r2SCAN gives C4V3Zr (space group R-3m) a volume of 10 Å³/atom.
r2SCAN predicts that CN3Nb2Ta2 (space group P4/mmm) (6 GPa) has a volume of 11 Å³/atom.
PBE+D3(BJ) gives TeSe5 (space group P2) an energy relative to the C2 order with 33% unlike pairs of -6.783 meV/atom.
rev-vdW-DF2 predicts that CMoV (space group P3m1) ((11-20) biaxial strain, ε = +0.5%) has a calculated band gap of 0.0 eV. In experiments on unstrained CMoV (hexagonal), the band gap is 0 eV (a metal, no gap).
PBEsol gives AlN2Y (space group P3m1) a static dielectric constant of 12.
PET-OMat-S (machine-learned potential) gives Mg2ScTa (space group Pmm2) a bulk modulus of 70 GPa.
PW91 predicts that FeNiPt (space group P3m1) ((0001) biaxial strain, ε = +2%) has a density of states within about 0.2 eV of the Fermi level of 0.997 states/eV per atom, a mean Fermi velocity of 3.535 10⁵ m/s, a spin polarisation near the Fermi level of -61.34 %, a largest spin moment on one atom of 2.843 μB, an energy relative to the unstrained cell of 11.87 meV/atom and a mean in-plane stress, positive in tension of 6.951 GPa.
PBEsol gives β-moly disilicide ((0001) biaxial strain, ε = +2.4%) a lowest optical phonon at the zone centre (negative if imaginary) of 188.7 cm⁻¹.